* chalcopyrite copper aluminum diselenide, biaxially strained by +2% in the (100) plane, cell otherwise fixed: GGA-PBEsol lowest zone-center optical phonon frequency (negative if imaginary) 65.09 cm⁻¹
* intermetallic TaNbV3 in Cm, under 6 GPa: r²SCAN lowest zone-center optical phonon frequency (negative if imaginary) 134.7 cm⁻¹
* In5AlP4As2 in P3m1, (0001)-plane biaxial strain: +1.6%: PET-MAD-S 1.6 (machine-learned potential) lowest zone-center optical phonon frequency (negative if imaginary) 32.69 cm⁻¹
* Ti3Pt in Pm-3n, at 4.5 GPa: r²SCAN lowest zone-center optical phonon frequency (negative if imaginary) 121.0 cm⁻¹